Calculated properties

[PBEsol on r2SCAN geometries] an extra Ti atom in organosilicate glass (SiCOH) with CH2 as a quarter of its bridges, Fermi level at mid-gap (remark: not checked against measurements; the glass is a bond-switching model): lowest-energy charge state = 1 e
[r2SCAN+rVV10] Rh_4 on OH-covered monoclinic HfO₂(-111) (terminal OH: 2.3 nm⁻², bridging OH: 2.3 nm⁻²), lowest-energy 3D or upright configuration: smallest Rh-Rh separation within the cluster = 2.35 Å, nearest-neighbor distance to a surface O atom = 2.08 Å, cluster net charge from Bader analysis = 0.10 e, net Hirshfeld spin moment of the cluster = 1.9 μ_B, cluster adhesion energy referenced to the unrelaxed gas-phase cluster in its supported shape (positive means bound) = 4.80 eV
[ωB97X-D3(BJ)] reactant complex of the gas-phase ligand exchange Pt(CH3)2(cod) + Al(CH3)2Cl → Pt(CH3)(cod)Cl + Al(CH3)3, singlet; cod: 1,5-cyclooctadiene: relative entropy at 298 K and 1 bar (vs. separated reactants) = -198.9 J/(mol K), additional inter-reactant Pt–Al bond distance = 2.67 Å, Mayer bond order of the additional Pt–Al bond between the two reactants = 0.31, sum of Hirshfeld charges on the atoms of the first reactant = 0.34 e
[a mean-field microkinetic model on r2SCAN+rVV10//rev-vdW-DF2 (worse than guessing on published processes)] thermal ALD of Ru on Ru(0001) from Ru(hfac)2(CO)2, then HI, then H2, doses: 10 Pa for 2 s then 100 Pa for 10 s then 100 Pa for 10 s, with 5 s purges, hfac: hexafluoroacetylacetonate (remark: this model missed its lab check; the model has no sink for the precursor's carbon, so any that stays limits growth; self-limited growth, with solid C favoured): net growth per cycle of ruthenium at a deposition temperature of 200 °C = 0.54 atoms/nm²
[r2SCAN-D4//ωB97X-D3(BJ)] reactant adduct in the vapor-phase ligand-exchange step MoHF₅ + AlH₃ → MoH₂F₄ + AlH₂F, S = 0 (remark: not checked against measurements): relative enthalpy at 298 K (vs. separated reactants) = -33.6 kJ/mol
[ωB97M-V//r2SCAN+rVV10 with a CCSD(T) cluster correction] amorphous SiO₂ surface bearing 4.1 OH groups per nm², reaction O-H* + O-V(NMe2)3* → (O)2V(NMe2)2* + HNMe2 (later ligand exchange; following O-H* + V(NMe2)4 → O-V(NMe2)3* + HNMe2; the grafted V is bonded to one O of the surface), periodic surface cell, 1.45 nm² (remark: not checked against measurements; one patch of a glass that a learned potential made): E_rxn to fully separated products = 0.76 eV, ΔE(ads. products), pre-desorption reaction energy = -0.06 eV, desorption energy of the gas-phase product = 0.82 eV
[r2SCAN on HSE06 geometries] gallium nitride, Mn–Sc defect pair (Mn_Ga–Sc_Ga), charge 0, spin 2, about Cs symmetry, nucleus: Ga with 4 N at 1.94 to 1.95 Å, 3.28 Å from the atom with the most spin, mean of 2 alike: ⁶⁹Ga nuclear quadrupole coupling eQV_zz/h = 5.07 MHz, integrated spin magnetization in the atom's Voronoi volume = 0.008 electrons
[r2SCAN+rVV10//rev-vdW-DF2] dissociation of adsorbed BH₃ to adsorbed BH₂ and H on Ir(111) with 1.9 preadsorbed acetylacetonate ligands per nm², 1.61 nm² cell, acac: acetylacetonate (remark: the same calculation in rev-vdW-DF2 missed its lab check on clean surfaces' barriers; the saddle is mainly another motion than the bond's breaking; further bonds break past the saddle): Ea from the adsorbed reactant = 0.09 eV, transition-state energy relative to the separately adsorbed products = 0.09 eV
[HSE06] V_O–H pair near the Al₂O₃/Al₀.₂₅Ga₀.₇₅N(0001) heterointerface, interface 1 between Al₀.₂₅Ga₀.₇₅N (Ga face, (0001)) and amorphous Al₂O₃, 0.8 Å into the Al₂O₃ (remark: one site in one model; a nearby site is lower; a lower state of another sort isn't counted; a lower structure may be missing; not checked against measurements): energy gained by binding H, relative to interstitial H 4.8 Å into a-Al₂O₃, for EF at the centre of the Al₀.₂₅Ga₀.₇₅N gap = -0.21 eV
[HSE06-D3(BJ)//r2SCAN+rVV10] Si-H/NH-terminated β-Si₃N₄(0001) at 6.0 and 6.0 nm⁻² respectively, etch step (*N)2(*NH)SiH + HF(g) + HF(g) → (*N)(*NH)SiHF + *NH + HF(g) (HF breaking the Si-N back bond (to *N), with a second HF as the proton's relay), supercell cross-section 1.50 nm² (remark: not checked against measurements; a better way to the gas may need less): desorption energy E_des of the volatile product = 0.36 eV
[LAK with a full core hole on r2SCAN geometries] a-In-Ga-O (cation ratio In:Ga = 1:2), O atom (neighbours Ga at 1.91 Å (which has 5 O), In at 2.07 Å (5 O), In at 2.15 Å (7 O)), defect-free, melt-quenched sample 3, broadened by 1 eV, energy scale aligned to the experimental peak of ZnO (remark: not checked against measurements; a learned potential made the glass): peak absorption cross section at the oxygen K edge (1st peak out of 3) = 0.92 Mb, O K-edge absorption cross section at the 2nd of 3 peaks = 0.73 Mb, O K-edge XAS peak height (absolute cross section, 3rd of 3 peaks) = 0.72 Mb
[PBE0-D3(BJ)//ωB97X-D3(BJ)] protonolysis reaction Ta(CH₃)₃Cl₂(g) + CH₃CH₂OH(g) → Ta(CH₃CH₂O)(CH₃)₃Cl(g) + HCl(g) (remark: the same calculation in ωB97M-V missed its lab check on activation energies): activation enthalpy at 298 K relative to the separated reactants on the singlet surface = 11.5 kJ/mol
[ωB97M-V/SMD//B3LYP-D4] splitting of Ti(OH)F₂-OTi(OH)₃ (TiO₂ model cluster) at the Ti–O bond by H₂O₂ (its O–O bond remaining unbroken) under aqueous conditions, 3 additional explicit water molecules, 1 M etchant, pathway in which the metal first binds the incoming group (remark: this method missed its lab check; the metal has fewer neighbors than in many solids, so may react far more easily than its film; the metal may hold too few waters; ωB97M-V's barriers on metals are below measured ones; forms with a further bridge, which can be much lower, were left out): Gibbs energy of activation at 25 °C taken as the largest increase from the reactants or any preceding minimum = 38.3 kJ/mol, decadic logarithm of the Eyring–Polanyi rate per bond in s⁻¹ at 25 °C with etchant at 1 mol dm⁻³ = 6.1
[HSE06 on r2SCAN+rVV10 geometries] antipolar orthorhombic (Pbca) ZrO2 with Ga on 12.5% of the cation sites and compensating vacancies on 3.12% of the O sites, clamped to the polar phase's (111) plane at -2% biaxial strain, in its own lowest orientation, one quasi-random Zr28Ga4O62 cell (remark: not checked against measurements; the monoclinic phase is strongly distorted): energy with respect to the monoclinic-phase film = 44.3 meV per formula unit
[LDA] anatase cell of 16 TiO₂ units in which aluminum replaces 4 of the titanium atoms and 2 oxygen atoms are missing, most stable configuration found, cell and ions fully relaxed, P-1 symmetry, ideal anatase axes (a ≤ b) (remark: the same calculation in r2SCAN+rVV10 missed its lab check; a lower form of the anatase cell exists): soft-mode dielectric strength normalised to the sum over all polar phonons (E ∥ a) = 0.20
[HSE06 ΔSCF on r2SCAN geometries] alpha-Al2O3 in R-3c, Ca on Al's site next to Zr on Al's site, charge 0, atom: Ca with 6 O at 2.06 to 2.36 Å, part of the defect (remark: such values missed their lab check, which had only other elements): ΔEB(Ca 2p) relative to Ca_Al (q = -1) = 0.60 eV